DFT results

Mn substituting for Al at the Σ5 (310)[001] symmetric tilt grain boundary in θ-CuAl2, boundary loaded with 1.1 solute atoms per nm² by PBEsol (remark: may include another fault beside the boundary) -> manganese solute magnetic moment 3.31 Bohr magnetons